Simulation summary

atomic H adlayer on the Sc/Si-terminated ScSi(010) surface (c < a < b), 1.16 nm² cell by harmonic free energies on RPBE//rev-vdW-DF2 (remark: not checked against measurements; rough, and ignores reactions) => equilibrium surface coverage at 200 °C under 10 Pa of H2 0.0 per nm², equilibrium surface coverage at 300 °C under 10 Pa of H2 0.0 per nm², equilibrium surface coverage at 400 °C under 10 Pa of H2 0.0 per nm²
an adlayer of NO on Mo/Si-terminated tetragonal MoSi2(110), 1.25 nm² cell by harmonic free energies on rev-vdW-DF2 (remark: not checked against measurements; rough, and ignores reactions) => equilibrium surface coverage at 200 °C under 10 Pa of NO 8.0 per nm², equilibrium surface coverage at 300 °C under 10 Pa of NO 8.0 per nm², equilibrium surface coverage at 400 °C under 10 Pa of NO 8.0 per nm²